Simulation summary

4H-carborundum, defect pair of magnesium incorporated on the silicon sublattice and fluorine at an interstitial site (Mg_Si–F_i), 4H polytype, charge 0, spin 1/2, on the quasi-cubic site of Si, about Cs symmetry, nucleus: Si with 4 C at 1.85 to 1.90 Å, 1.85 Å from the atom with the most spin, mean of 2 alike by DD-PBE0 on HSE06 geometries (remark: the isotropic part lacks core polarization) => isotropic ²⁹Si hyperfine coupling a 25.0 MHz, axial ²⁹Si hyperfine coupling b (A∥ = a + 2b) -0.38 MHz
elemental silicon (Si), defect pair of a substitutional gallium dopant and a substitutional tellurium dopant (Ga_Si–Te_Si), charge 0, spin 1/2, about C3v symmetry, nucleus: Si with 4 Si at 2.35 to 2.36 Å, 5.77 Å from the atom with the most spin, mean of 3 alike by DD-PBE0 on HSE06 geometries (remark: the cell is far too small for this state; sensitive to the k-mesh; the isotropic part lacks core polarization) => isotropic ²⁹Si hyperfine coupling a -22.0 MHz, axial ²⁹Si hyperfine coupling b (A∥ = a + 2b) -0.20 MHz